Within DFT (r2SCAN), Ca$_{2}$Pd$_{4}$ZnSn$_{3}$ (P$\bar{4}$m2) is found to have an occupation n_5p per Sn atom of 3.1 and a DOS-weighted average of E − E$_{F}$ over occupied Sn 5p states of -2.83 eV. ScZrZn6 (Amm2) was studied in DFT (r2SCAN), where its occupation n_3d per Sc atom equals 2.4, its DOS-weighted average of E − E$_{F}$ over occupied Sc 3d states equals -1.66 eV, its occupation n_4d per Zr atom equals 4.0, its DOS-weighted average of E − E$_{F}$ over occupied Zr 4d states equals -1.84 eV, its occupation n_3d per Zn atom equals 10 and its DOS-weighted average of E − E$_{F}$ over occupied Zn 3d states equals -7.46 eV. LiTaO2F2 (P21/c) was studied in DFT (r2SCAN), where its occupation n_5d per Ta atom equals 2.2, its band center ε_5d − E$_{VBM}$ of occupied Ta states equals -3.54 eV, its occupation n_2p per O atom equals 4.9, its band center ε_2p − E$_{VBM}$ of occupied O states equals -1.82 eV, its occupation n_2p per F atom equals 5.6 and its band center ε_2p − E$_{VBM}$ of occupied F states equals -2.97 eV. C$_{23}$H$_{22}$O$_{5}$ (P1) was studied in r2SCAN+rVV10, where its occupation n_2p per C atom equals 2.8, its band center ε_2p − E$_{VBM}$ of occupied C states equals -4.89 eV, its occupation n_1s per H atom equals 0.7, its band center ε_1s − E$_{VBM}$ of occupied H states equals -5.35 eV, its occupation n_2p per O atom equals 4.5 and its band center ε_2p − E$_{VBM}$ of occupied O states equals -4.04 eV. Ba$_{3}$CaLa$_{2}$Cu$_{6}$O$_{13}$ (Cm) was studied in r2SCAN+U, where its occupation n_3d per Cu atom equals 9.2, its band center ε_3d − E$_{VBM}$ of occupied Cu states equals -3.72 eV, its occupation n_2p per O atom equals 5.1 and its band center ε_2p − E$_{VBM}$ of occupied O states equals -2.29 eV. Within DFT (r2SCAN), MgPtAl$_{3}$ (Pnma) is found to have an occupation n_5d per Pt atom of 9.1, a DOS-weighted average of E − E$_{F}$ over occupied Pt 5d states of -4.77 eV, an occupation n_3p per Al atom of 2.4 and a DOS-weighted average of E − E$_{F}$ over occupied Al 3p states of -3.82 eV. La$_{2}$EuS$_{4}$ (I$\bar{4}$2d) was studied in DFT (r2SCAN), where its occupation n_5d per La atom equals 1.7, its occupation n_4f per La atom equals 0.2, its band center ε_4f − E$_{VBM}$ of occupied La states equals -3.15 eV, its occupation n_5d per Eu atom equals 1.4, its occupation n_4f per Eu atom equals 6.9 and its band center ε_4f − E$_{VBM}$ of occupied Eu states equals -0.11 eV. Within DFT (r2SCAN), HfRhPd$_{2}$ (P4/mmm) is found to have an occupation n_5d per Hf atom of 2.8, a DOS-weighted average of E − E$_{F}$ over occupied Hf 5d states of -2.95 eV, an occupation n_4d per Rh atom of 8.4, a DOS-weighted average of E − E$_{F}$ over occupied Rh 4d states of -2.20 eV, an occupation n_4d per Pd atom of 9.2 and a DOS-weighted average of E − E$_{F}$ over occupied Pd 4d states of -3.18 eV. Y$_{5}$AgAl$_{4}$ (P4/mmm) was studied in DFT (r2SCAN), where its occupation n_4d per Y atom equals 2.2, its DOS-weighted average of E − E$_{F}$ over occupied Y 4d states equals -2.07 eV, its occupation n_4d per Ag atom equals 9.7, its DOS-weighted average of E − E$_{F}$ over occupied Ag 4d states equals -5.13 eV, its occupation n_3p per Al atom equals 2.2 and its DOS-weighted average of E − E$_{F}$ over occupied Al 3p states equals -2.20 eV. Within DFT (r2SCAN), LaPd$_{9}$Cu$_{3}$ (C2/m) is found to have an occupation n_5d per La atom of 1.9, a DOS-weighted average of E − E$_{F}$ over occupied La 5d states of -2.82 eV, an occupation n_4f per La atom of 0.2, a DOS-weighted average of E − E$_{F}$ over occupied La 4f states of -1.95 eV, an occupation n_4d per Pd atom of 9.4 and a DOS-weighted average of E − E$_{F}$ over occupied Pd 4d states of -2.40 eV. NiNbO4 (C2/m) was studied in r2SCAN+U, where its occupation n_3d per Ni atom equals 8.0, its DOS-weighted average of E − E$_{F}$ over occupied Ni 3d states equals -3.58 eV, its occupation n_4d per Nb atom equals 2.5, its DOS-weighted average of E − E$_{F}$ over occupied Nb 4d states equals -4.12 eV, its occupation n_2p per O atom equals 4.9 and its DOS-weighted average of E − E$_{F}$ over occupied O 2p states equals -3.17 eV. AgTeCl$_{5}$ (Cc) was studied in r2SCAN+rVV10, where its occupation n_4d per Ag atom equals 9.9, its band center ε_4d − E$_{VBM}$ of occupied Ag states equals -1.60 eV, its occupation n_5s per Te atom equals 1.9, its band center ε_5s − E$_{VBM}$ of occupied Te states equals -11.26 eV, its occupation n_5p per Te atom equals 2.7 and its occupation n_3p per Cl atom equals 5.4.